Within DFT (r2SCAN), tetragonal W2FePd (space group P4/mmm) is found to have a volume of 14.3 Å^3/atom.